HISS predicts that a manganese-on-silicon substitution (Mn_Si) in 4H-silicon carbide (on the hexagonal site of Si, net spin 2 μB at charge +1 and 3 μB at charge 0) (remark: this method missed its lab check) has a transition level above valence band (+1/0) of 1.11 eV and a transition level below conduction band (+1/0) of 2.57 eV.

ωB97X-D3(BJ) predicts that gaseous IrCl2Br⁻ (doublet, anion of: bromodichloroiridium) (remark: a ground state's spin is unsure) has a zero-point energy of 0.077 eV.

GGA-PBEsol gives LuCd2 [P6/mmm] (r2SCAN structure) (remark: the lattice has imaginary phonons at 295 K in one or more functionals) a ballistic conductance per area (across the (0001) plane) of 0.831 ×10¹⁵ S/m², a ballistic conductance per area (across the (10-10) plane) of 0.589 ×10¹⁵ S/m², a ballistic conductance per area (across the (11-20) plane) of 0.606 ×10¹⁵ S/m² and a ballistic conductance per area (across the (10-11) plane) of 0.805 ×10¹⁵ S/m².

r²SCAN gives an O atom (bonded to 3 In and 1 Ga; 2.87 Å from the defect) at an O vacancy (charge +2; the missing O was bonded to 4 In; nearest metals In at 2.4 Å, Ga at 2.4 Å, In at 2.6 Å, In at 2.7 Å and In at 2.7 Å) in amorphous In-Ga-Zn oxide (In:Ga:Zn = 3:1:1) (remark: such values missed their lab check; a learned potential made the glass; the structure isn't a minimum in HSE06) a quadrupole coupling C_Q of ¹⁷O of -1.91 MHz and a field-gradient asymmetry η of 0.41.

r²SCAN+rVV10//rev-vdW-DF2 predicts that the surface reaction cyclo[C(CH2CH2)CH(O)CHCHCHCH](ads) → cyclo[C(CHCH2)CH(O)CHCHCHCH](ads) + H(ads) on Ru(10-15) (remark: not checked against measurements) has a reaction energy (each species adsorbed separately) of -0.66 eV.

rev-vdW-DF2 predicts that Mo adatom on a freestanding 2H-MoTe2 monolayer (remark: the same atoms are lower as another defect; its spin or shape changed in this method; such values missed their lab check) has a transition level above valence band (0/-1) of 1.33 eV, a transition level below conduction band (0/-1) of -0.23 eV and a transition level relative to the vacuum level (0/-1) of -3.75 eV.

r²SCAN+rVV10 predicts that the reaction HfCp2Me2 → Hf(C5H5)2Me* + Me* (HfCp2Me2 = bis(cyclopentadienyl)dimethylhafnium) on clean TiN(100) (1.16 nm² cell) has a Bader charge of the reacting Ti atom at the transition state of 1.78 e, a Bader charge of the reacting Hf atom at the transition state of 1.91 e and a Bader charge of the reacting C atom at the transition state of -0.53 e.

r²SCAN predicts that brittle cleavage on a (10-10) plane containing an interstitial hydrogen layer in aluminum nitride [P6_3mc] (wurtzite structure, 3.24 H per nm² or 1 per 2 primitive cells of the plane, neutral cell, cut between atomic planes 1.79 Å apart, with Al and N outermost on both sides, with H on the relaxed surface after cleaving) (remark: may depend on the slab's thickness; may be a surface state) has a depth of the highest filled level below the vacuum level (of the face with H) of 4.12 eV.

transition-state theory on PBEsol with r²SCAN+rVV10's prefactor gives one Pt atom adsorbed on the bare (0001) surface of α-Al2O3 (remark: the same calculation in r2SCAN+rVV10 missed its lab check on barriers) a rate per path of hopping in the easiest direction (25 °C) of 130 s⁻¹, a rate per path of hopping in the easiest direction (100 °C) of 14000 s⁻¹, a rate per path of hopping in the easiest direction (250 °C) of 3.3e+06 s⁻¹ and a rate per path of hopping in the easiest direction (400 °C) of 6.5e+07 s⁻¹.

DD-PBE0 gives one F atom replacing one O atom in amorphous In-Ga-Zn oxide (In:Ga:Zn atomic ratio 1:3:6) (at an O site originally bonded to Ga at 1.87 Å, Ga at 1.92 Å, Zn at 2.02 Å, In at 2.42 Å) (remark: a learned potential made the glass; not checked against measurements; one site in one model; may include the glass's own relaxation; the ion has left its site, so it's more like an interstitial near a neutral vacancy) a transition level below conduction band (+1/-1) of 0.01 eV.

HSE06-D3(BJ)//r²SCAN+rVV10 gives the reaction H* + H* → H2(g) (recombinative desorption) at the two atoms of one dimer (Si-H and Si-H) on otherwise Cl-covered Si(001)-2×1 (2.36 nm² cell) (remark: not checked against measurements) a reaction energy (to the separated products) of 2.25 eV, a reaction energy (to the adsorbed products, before desorption) of 2.13 eV and a desorption energy of the gaseous product of 0.12 eV.

HSE predicts that a silicon-on-zinc substitution (Si_Zn) in zincite (zinc oxide) (in its lowest form at each charge) (remark: not checked against measurements) has a lowest principal value of the elastic dipole (positive if it expands the crystal) (charge +2, Fermi level at the valence band top) of -0.1 eV, a middle principal value of the elastic dipole (positive if it expands the crystal) (charge +2, Fermi level at the valence band top) of 1.9 eV and a highest principal value of the elastic dipole (positive if it expands the crystal) (charge +2, Fermi level at the valence band top) of 1.9 eV.